Calculated properties

Calculations on YAlO3 in R-3c (+1.5% biaxial strain in the (0001) plane) with PET-MAD-S 1.6 (machine-learned potential) yield a lowest optical-branch frequency at the BZ center (negative for an imaginary mode) of -34.96 cm^-1. Calculations on 1T-TiSe<sub>2</sub> (under biaxial strain of +1.5% in the (0001) plane) with LDA yield a lowest optical-branch frequency at the BZ center (negative for an imaginary mode) of 143.2 cm^-1. With PET-MAD-S 1.6+D3(BJ) (machine-learned potential), we obtain for ordered Mg<sub>2</sub>Si<sub>0.5</sub>Ge<sub>0.5</sub> in No. 123 (uniaxial strain ε = -1.5% along [100]) a lowest optical-branch frequency at the BZ center (negative for an imaginary mode) of 152.3 cm^-1. With PET-OMat-S (machine-learned potential), we obtain for TaNb3P4 in C2/m a lowest optical-branch frequency at the BZ center (negative for an imaginary mode) of -87.99 cm^-1. Calculations on Sr<sub>2</sub>H<sub>2</sub>ClBr in No. 99 (shear strain of +4.5% between the [110] and [001] directions) with PBEsol yield a lowest optical-branch frequency at the BZ center (negative for an imaginary mode) of 89.96 cm^-1. Calculations on ordered Si<sub>0.5</sub>Ge<sub>0.5</sub> in No. 11 with r²SCAN yield a lowest optical-branch frequency at the BZ center (negative for an imaginary mode) of 88.01 cm^-1. With SevenNet-0 (machine-learned potential), we obtain for SnCdSi<sub>2</sub>O<sub>6</sub> in No. 15 a lowest optical-branch frequency at the BZ center (negative for an imaginary mode) of 56.88 cm^-1. With PBEsol, we obtain for a sheet of SnSSe (+3% biaxial strain in its plane) a lowest optical-branch frequency at the BZ center (negative for an imaginary mode) of 131.6 cm^-1.